Computed values

bare TiN(100) versus amorphous SiO$_{2}$ with 4.1 OH per nm², initial uptake of tricarbonyl(1,3-cyclohexadiene)ruthenium after the inhibitor butanal (100 Pa; a full layer wherever it stays), precursor partial pressure 10 Pa by transition-state theory on rev-vdW-DF2//r²SCAN+rVV10 (no better than guessing on published processes) (remark: this method missed its lab check on sticking probabilities; first steps on ideal surfaces, not a film's selectivity; one patch of a glass that a learned potential made; the limits are for a further step that takes 1 s or no time; the slab has a lower form; this approach missed its lab check on selectivity; uptake on SiO2 may be too low; uptake on TiN(100) may be too low) -> lower bound on log₁₀(r_TiN(100)/r_SiO$_{2}$) at 150 °C -55.9, lower bound on log₁₀(r_TiN(100)/r_SiO$_{2}$) at 250 °C -45.4, lower bound on log₁₀(r_TiN(100)/r_SiO$_{2}$) at 350 °C -38.3, upper estimate of the log10 relative uptake rate, TiN (100) versus SiO$_{2}$, at 150 °C -46.5, upper estimate of the log10 relative uptake rate, TiN (100) versus SiO$_{2}$, at 250 °C -36.0, upper estimate of the log10 relative uptake rate, TiN (100) versus SiO$_{2}$, at 350 °C -30.7